VAu3Cu2 (#123), with the lattice vectors of VPd3Cu2 by WC → density of states within about 0.2 eV of the Fermi level 0.597 states/eV per atom
Y6LuScO2 (Fm-3m) by HSE → density of states within about 0.2 eV of the Fermi level 1.125 states/eV per atom